the reaction Ti(N(CH3)2)2(NH3)(Cp)* → Ti(N(CH3)2)2(Cp)* + NH3* on N/Ti-terminated TiN(100) was studied in rev-vdW-DF2, where its Ti–N distance in the transition state, breaking bond equals 2.77 Å, its imaginary frequency of the transition state (magnitude, rigid slab) equals 93 cm^-1, its net Bader charge of the adsorbate at the transition state equals -0.24 e and its ZPE correction to the forward barrier equals 0.06 eV.